Calculated properties

When Ga$_7$N$_6$Sb (R3m) is calculated with PET-OMat-S (machine-learned potential), the elastic constant C11 is 227.3 GPa, the elastic constant C12 is 83.22 GPa, the elastic constant C13 is 2.97 GPa, the elastic constant C33 is 32.85 GPa and the elastic constant C44 is -0.72 GPa.